First-principles data

According to DFT-PBEsol, Ba2TiPbO6 (Fm-3m) has a lattice constant a of 8.257 Å, a density of 7.384 g/cm³, a mean distance to the nearest neighbour of 2.175 Å, a shortest distance from O to its first shell of neighbours of 1.964 Å and a longest distance from O to its first shell of neighbours of 2.164 Å.

At the DFT-PBE level, CuIn (R-3m) (at 10 GPa) shows a lattice constant a of 3.039 Å, a lattice constant c of 12.44 Å, a density of 8.930 g/cm³, a mean distance to the nearest neighbour of 2.716 Å, a shortest distance from In to its first shell of neighbours of 2.716 Å and a longest distance from In to its first shell of neighbours of 2.716 Å.